Calculated properties

According to RPBE//rev-vdW-DF2, Si3H8* → SiH3SiHSiH3* + H* over Ni-terminated δ-Ni2Si(100) (axes b < a < c) in the presence of 13.4 Si per nm² (supercell area of 1.05 nm²) (remark: it binds differently on the clean surface) has a transition-state destabilization relative to the clean surface, both energies referenced to the gas (positive = less stable) of 2.77 eV. According to HSE06-D3(BJ)//r²SCAN+rVV10, the reaction N2H4(g) + H* → N2H3* + H2(g) (exchange with a surface group; the molecule's H atom bonds to the surface group's H atom, and the rest of the molecule stays on the surface) at a surface Al atom on H-covered AlN(0001) (0.75 ML H (per top-layer atom), cell area 1.00 nm²) (remark: its k-points omit Γ, so the gap may be too wide; other bonds change too) has a theoretical gap between the highest occupied and lowest unoccupied levels of the reacted thin slab (surface states included, any gaseous product removed) of 5.06 eV, a vacuum-aligned highest occupied eigenvalue of the slab in the final state without any gas-phase product of -7.48 eV and an E_LUMO − E_vac of the slab after reaction, with any gaseous byproduct removed of -2.42 eV. According to r²SCAN+rVV10, one Ne atom in LaAlO3 glass (static, min.-energy site, 1 cell, d(center–nearest atom) = 2.56 Å in pristine glass, min. contact d(Ne···O) = 2.64 Å) (remark: a learned potential made the glass) has a Bader charge on Ne of -0.05 e, a greatest distance moved by any atom of the glass of 0.13 Å and an energy cost of deforming the glass of 0.05 eV. According to RPBE on rescaled r²SCAN geometries, a self-supporting film (orientation (111), thickness 0.76 nm) of cobalt monosilicide [P2_13] (top surface Co-terminated (cut 0.71 Å above the next Si layer), bottom surface different, 12 atomic layers, ordered N coverage of 3 nm⁻² on top only, 300 K, I ∥ [1-21]) (remark: not checked against measurements; functionals differ widely on its moments) has a ballistic electrical conductance per unit transverse length of 1.93 G₀/nm, a conductance per unit cross-section in the ballistic limit of 0.194 ×10¹⁵ S/m², a ballistic conductance per unit area normalised by its bulk value of 2.55, a ratio of electrical conductivity to that of the bulk for a common constant relaxation time of 1.79, a majority-spin ballistic conductance fraction G_maj/(G_maj + G_min) of 48 % and a ballistic conductance ratio G/G_clean (same crystallographic direction) of 0.730. At the DFT-r2SCAN level, an H atom (neighbours Ga at 1.55 Å (which has 4 O); nearest O at 2.74 and 2.83 Å) at an O vacancy holding one H (charge +1; as H on metal; the missing O was bonded to 2 In and 1 Ga; nearest metals Ga at 1.9 Å, In at 2.7 Å, Ga at 3.0 Å, Ga at 3.2 Å and In at 3.2 Å) in amorphous InGaO_x (In/Ga = 1/2) (remark: such values missed their lab check, which had only other elements; a learned potential made the glass) shows a nuclear quadrupole coupling constant C_Q of ²H of 0.077 MHz and a η_Q of 0.02. At the ωB97M-V//ωB97X-D3(BJ) level, the gas-phase dissociation SbH2(OSiMe3)⁻ → SbH2 + OSiMe3⁻ (remark: not checked against measurements) shows an E_diss at 0 K of 0.79 eV. At the ωB97X-D3(BJ) level, the reactant complex of the gas-phase oxidative addition Rh(acac)(cod) + CH3OH → RhH(CH3O)(acac)(cod) (singlet; acac: acetylacetonate, cod: 1,5-cyclooctadiene) shows a scissile O–H bond distance of 0.97 Å, a Mayer bond order of the O–H bond broken in the reaction of 0.94, a distance between the Rh and O atoms that become bonded in the reaction of 3.85 Å, a Mayer bond order of the new Rh–O bond made by the reaction of 0.00, a distance between the Rh and H atoms that become bonded in the reaction of 3.16 Å and a Mayer bond order of the new Rh–H bond made by the reaction of 0.00. At the DFT-r2SCAN level, an In atom (bonded to 5 O and 1 H; to 6 O without the defect; 2.07 Å from the defect) at an O vacancy holding two H (charge 0; as two H on metals; the missing O was bonded to 2 In, 1 Ga and 1 Zn; nearest metals In at 2.0 Å, Ga at 2.3 Å, Zn at 2.6 Å, In at 2.6 Å and Zn at 3.5 Å) in amorphous InGaZnO4 of low density (4.75 g/cm³) (remark: such values missed their lab check, which had only other elements; a learned potential made the glass; includes a lasting rearrangement of the glass) shows an indium-115 quadrupolar coupling C_Q of 183 MHz and a η_Q of 0.09. According to DFT-r2SCAN, W substituting for Mo at the tetragonal MoSi2(110)/Ti-terminated TiN(111) coincidence interface (on the highest-compression Mo site, 1 solute per 0.71 nm², 4:9 surface-cell ratio, 0.1° in-plane rotation, TiN under 0.9% and 0.6% strain) (remark: not checked against measurements; an idealized interface, with no sites tried inside the TiN) has an impurity segregation energy with respect to a substitutional lattice site in bulk MoSi2 (negative if bound) of 0.00 eV. At the DFT-HSE06 level, interstitial H in amorphous In2O3 (in cells of 150 atoms) (averaged over sites) (remark: a learned potential made the glass; not checked against measurements; the RPA puts such levels lower in energy; some of its traps are shallow in r2SCAN, and may ionise in a larger cell) shows a (1-/1+) level's depth below the conduction band minimum of -1.33 eV and an E_c − E(+1/-1), both charge states taken after any downhill hop of -1.37 eV. At the RPBE//rev-vdW-DF2 level, the reaction Rh(C2H4)2(acac)* → Rh(CH3C(O)CHC(CH2)O)(C2H4)2* + H* on Rh(111) precovered with 1.3 acac per nm² (1.57 nm² cell, acac: acetylacetonate) (remark: any barrier to entering the layer is left out) shows an E_a,app (from the gas-phase reactant) of 1.69 eV. At the DFT-r2SCAN level, an O atom (bonded to 2 In and 1 Zn; to 3 In and 1 Zn without the defect; 2.69 Å from the defect) at an O vacancy holding one H (charge +1; as H on metal; the missing O was bonded to 2 In and 1 Ga; nearest metals Ga at 1.8 Å, In at 2.5 Å, In at 2.5 Å, Zn at 3.2 Å and In at 3.6 Å) in amorphous In-Ga-Zn oxide (In:Ga:Zn = 5:1:6) (remark: not checked against measurements; a learned potential made the glass; without the cell's charged background, about 0.2 eV higher per unit of positive charge; with the core hole its sign may differ) shows an initial-state O 1s core-level binding energy shift relative to the O average in the defect-free film of -0.01 eV and an initial-state O 1s core-level shift (CLS) from the same atom's binding energy in the pristine structure of 0.01 eV. At the level of a mean-field microkinetic model on RPBE//rev-vdW-DF2 (worse than guessing on published processes), thermal ALD of ZrAl3 on Al-terminated D023-ZrAl3(110) from ZrCpCl3, then Al(N(CH3)2)3, then H2 (doses: 10 Pa for 2 s then 100 Pa for 10 s then 100 Pa for 10 s, with 5 s purges) (remark: this model missed its lab check; the model has no sink for the precursor's carbon, so any that stays limits growth; saturation is unsure, as dense layers rebuild the surface; no growth of ZrAl3, with solid C favoured; that may be false, as this functional puts deposition too far uphill; the co-reactant alone keeps depositing its own metal; not yet steady) shows a net GPC (Al, 300 °C) of 0.00 atoms/nm² and a net GPC (Zr, 300 °C) of 0.00 atoms/nm². According to DD-r²SCAN + one-dimensional multiphonon theory with HSE06 coupling, Pt_Mg in magnesium oxide (total magnetization (μB): 0 for q = +2, 1 for q = +1) (remark: the carrier changes its orbital on the way; from an extrapolated curve; other routes probably dominate; such values missed their lab check badly, and real capture can be far faster) has a direct NMP electron capture cross section, 300 K, charge state +2 of 2.1e-22 cm². According to r²SCAN on HSE06 geometries, the Si_La–V_O complex in hexagonal lanthanum oxide (charge +2, spin 1/2, on the O site with 6 La at a mean 2.73 Å, about Cs symmetry, nucleus: O with 1 Si at 1.65 Å and 3 La at 2.65 to 2.84 Å, 5.35 Å from the atom with the most spin, mean of 2 alike) has a ¹⁷O C_Q of -2.91 MHz and a site spin magnetisation (Voronoi-cell integration) of 0.039 electrons. At the r²SCAN on HSE06 geometries level, the Li_Ga–Li_i complex in gallium nitride (charge +1, spin 1, about Cs symmetry, nucleus: Ga with 4 N at 1.92 to 1.94 Å, 1.94 Å from the atom with the most spin, mean of 2 alike) (remark: the isotropic part lacks core polarization; in a test radical the isotropic part was over 25% off the all-electron value) shows an isotropic hf interaction constant a of ⁶⁹Ga of -51.4 MHz and a dipolar hyperfine coupling T(⁶⁹Ga) (A∥ = A_iso + 2T) of 1.06 MHz. At the HSE06 (partly with r²SCAN force constants) + T-matrix and Boltzmann transport level, Na_B in cubic boron arsenide (q = -2, Na relaxed into a vacancy–Na_i-like complex, phonon–electron scattering omitted, n_def = 1 × 10^20 cm^-3) (remark: the same calculation in r2SCAN missed its lab check on dopants that give free carriers; from a small supercell, whose images affect the defect strongly; rough, as a distortion around the defect is nearly unstable) shows a lattice thermal conductivity at 300 K with defect scattering from the mass difference only of 1160 W/m-K and a lattice thermal conductivity at 300 K with defect scattering from force-constant changes only of 98.6 W/m-K. According to DFT-r2SCAN, MgZnO2 (Pmc2₁) containing 6.6×10²⁰ cm⁻³ Sb dopants on Mg sites (Sb occupancy of 3.12% of the Mg sites) (ordered alloy, periodically repeated neutral dopants, lattice constants fixed at the undoped r2SCAN values, no SOC) (remark: the same calculation in HSE06 missed its lab check) has an E_F − E_V of 3.407 eV, an energy upshift ΔE of the fundamental absorption edge of 0.756 eV, an electron optical mass of 0.514 m0 and an intraband plasma frequency of 1.33 eV. At the LAK on r²SCAN geometries level, a Ga atom (bonded to 4 O; 3.11 Å from the defect) at an O vacancy holding one H (charge -1; as H on metal; the missing O was bonded to 3 In; nearest metals In at 2.1 Å, In at 2.6 Å, In at 2.6 Å, Ga at 2.6 Å and Ga at 3.1 Å) in amorphous mixed oxide of indium, gallium and zinc in the atomic proportions 2:1:3 (remark: such values missed their lab check; a learned potential made the glass; the structure isn't a minimum in HSE06; it may ionize in a larger cell; metals trap two of the electrons, and in HSE06 such forms are almost never as stable as charge +1; the sign means little, as η is near 1) shows a gallium-71 quadrupolar coupling C_Q of 20.1 MHz. At the LAK on r²SCAN geometries level, a Zn atom (neighbours O at 1.93, 1.95 and 1.98 Å; H at 1.87 Å; nearest metal Zn at 2.91 Å; 1.87 Å from the defect) at interstitial H (charge -1; as H on metal; nearest metals Zn at 1.9 Å, In at 1.9 Å, Zn at 1.9 Å, Zn at 3.2 Å and Zn at 3.2 Å) in amorphous InZnO_x (In/Zn = 1/2) (remark: such values missed their lab check; a learned potential made the glass; usually not the lowest form at this charge; includes a lasting rearrangement of the glass) shows a zinc-67 quadrupolar coupling C_Q of 25.6 MHz and a η_Q of 0.35. According to ωB97M-V/SMD//B3LYP-D4, silicon–carbon bond scission by the NH2O⁻ ion in water for SiC or SiCO modeled as the cluster Si(OH)2F-CH2SiH3 (3 additional explicit H₂O, etchant at 1 mol L⁻¹, associative reaction path) (remark: this method missed its lab check; B3LYP-D4 and ωB97M-V disagree, so the saddle may be misplaced) has an in vacuo electronic energy contribution to the free energy of activation at 25 °C of 149.5 kJ/mol, a continuum solvation contribution to the Gibbs energy of activation at 25 °C of -16.6 kJ/mol, a ZPE part of the Gibbs barrier (25 °C) of -5.4 kJ/mol, a thermal enthalpy contribution to the Gibbs free energy of activation at 25 °C of -4.4 kJ/mol and a −TΔS contribution to ΔG‡ at 25 °C of 14.7 kJ/mol. According to HSE06 on r²SCAN+rVV10 geometries, calcium-doped wurtzite ZnO (8.33% of cation sites) (uniform switching path through layered-hexagonal, (0001) film, ε_biax = -1%, one quasirandom Zn44Ca4O48 cell) has a theoretical band gap E_g (at the transition state) of 3.05 eV. According to DD-r²SCAN, the Ge_Si–V_Si complex in alpha-quartz silica (charge-state-specific ground-state geometry) (remark: depends on the cell's size; not checked against measurements) has a lowest eigenvalue of the elastic dipole tensor in charge state 0 (positive for lattice expansion) of -21.3 eV, an intermediate eigenvalue of the elastic dipole tensor in charge state 0 (positive for lattice expansion) of 3.9 eV and a largest eigenvalue of the defect force-dipole tensor at charge 0 (positive when the defect expands the lattice) of 11.4 eV. According to DFT-r2SCAN, C diffusion along the Σ5 (210)[001] symmetric tilt grain boundary in fcc Ir (remark: this method missed its lab check) has an energy of the segregated solute minus that at its most stable site in bulk Ir of -1.69 eV. According to HSE06+D3(BJ), a near-interface nitrogen vacancy in the hBN/monolayer WSe2 heterostructure (1.9 Å into the h-BN from interface 1, at a site bonded to 3 B) (remark: one site in one model) has a total spin moment in charge state 0 of 1 μB, a shortest distance between B atoms on opposite sides of the vacancy, charge state 0 of 2.20 Å and a maximum Hirshfeld spin moment on a single atom (B), charge state 0 of 0.31 μB. At the rev-vdW-DF2 on r²SCAN+rVV10 geometries level, one Ar atom on free-standing graphene with a divacancy whose 4 rim atoms each carry one H (remark: r2SCAN+rVV10 missed its lab check on the few such cases measured; partly strain, at r2SCAN+rVV10's lattice constant) shows a relative energy of the membrane-crossing TS (free gas + sheet = 0) of 5.83 eV and a translocation barrier measured from the physisorption minimum of 5.95 eV. According to ωB97X-D3(BJ), H2O oxidative addition at Ir(Me-amd)(CO)2 forming IrH(Me-amd)(OH)(CO)2 in the gas phase (Me-amd: N,N'-dimethylacetamidinate) has a first reactant's Hirshfeld charge on iridium of 0.06 e, an O–H bond length (reacting bond, second reactant) of 0.96 Å, an O–H Mayer bond order in the second reactant (reacting bond) of 1.00 and a charge on the oxygen centre in the second reactant by Hirshfeld partitioning of -0.33 e. According to r²SCAN+rVV10, the reaction Si-N + HCl → Si-Cl + H-N of one molecule with one Si-N bond in Si4O5N2 glass (transition state for one 1.62 Å Si–N bond chosen for a low TS energy, attacked Si bonded to 4 N, leaving N bonded to 2 Si with a bond angle of 142°) (remark: a learned potential made the glass; the attacked bond doesn't fully break) has an imaginary frequency (rest of the glass fixed) of 155 cm^-1, a r(Si_attacked–N_leaving) of 1.65 Å, an internuclear distance r between the attacked silicon and the chlorine of the attacking molecule of 3.18 Å, a distance between the attacking molecule's chlorine and the transferring hydrogen of 1.43 Å and a N(leaving)–H(transferred) distance of 1.54 Å. According to DFT-HSE06, the Ca_Y–Hf_Y complex in cubic yttrium oxide (charge +1, spin 1/2, on the Y site with 6 O at a mean 2.28 Å and the Y site with 6 O at a mean 2.28 Å, about C1 symmetry, nucleus: Ca with 6 O at 2.34 to 2.51 Å, part of the defect, 2.51 Å from the atom with the most spin) has a quadrupole coupling constant e²qQ/h of ⁴³Ca of -5.19 MHz, a quadrupolar asymmetry parameter η_Q of 0.31, a site spin magnetisation (Voronoi-cell integration) of 0.000 electrons, a PAW-sphere s spin population of the atom of -0.001 electrons and a d-projected spin magnetization within the atom's PAW sphere of -0.001 electrons. According to r²SCAN-D4//ωB97X-D3(BJ), the gas-phase ligand transfer Mo(allyl)Cp(CO)2 + Al(CH3)2Cl → MoCpCl(CO)2 + Al(CH2CHCH2)(CH3)2 (remark: not checked against measurements; one step's saddle wasn't found in DFT) has an enthalpy change at 298 K from the separated reactants to the singlet activated complex of step 1 of 2 of 92.7 kJ/mol. According to PBEsol on HSE06 geometries, Os_Si in beta-silicon nitride (charge -1, spin 1/2, about Cs symmetry, nucleus: N with 2 Si at 1.66 to 1.68 Å and 1 Os at 2.01 Å, 2.01 Å from the atom with the most spin, mean of 2 alike) has a ¹⁴N isotropic hyperfine coupling constant of 1.59 MHz, a dipolar hyperfine coupling T of ¹⁴N (A∥ = A_iso + 2T) of 3.28 MHz, a quadrupolar coupling constant C_Q for nitrogen-14 of -1.84 MHz and a site spin magnetisation (Voronoi-cell integration) of 0.077 electrons. According to DFT (LDA), Ca/Zr co-substituted wurtzite GaN with cation-site fractions of 16.7% Ca and 16.7% Zr ((0001) film, +2% biaxial strain, one Ga32Ca8Zr8N48 SQS) (remark: the same calculation in r2SCAN+rVV10 missed its lab check) has a high-frequency dielectric constant perpendicular to the c axis of 6.54 and an ε_∞ parallel to c of 6.61.